Simulation summary

## SiC [P63mc], V on Si's site at the triple Shockley stacking fault (5,3) on (0001), 4H polytype, Zhdanov numbers counted towards the Si face, charge +1
HSE06 on r2SCAN geometries (VASP) results
remark: not checked against measurements; uncertain by about 0.01 eV from the potential step across the fault
energy change on moving the guest from a bulk cubic site on its lower-energy side of the polar fault to the site nearest the fault plane (negative if bound): 0.135 eV
energy change on moving the guest from a bulk cubic site on its lower-energy side of the polar fault to the lowest-energy site near the fault (negative if bound): 0.071 eV

## Ru [No. 194], substitutional Sn solute on the Ru site at the (0001) growth fault (I1)
DFT (r2SCAN) results
remark: not checked against measurements; the reference site may not be converged
segregation energy at the site closest to the fault plane (negative = bound): -0.539 eV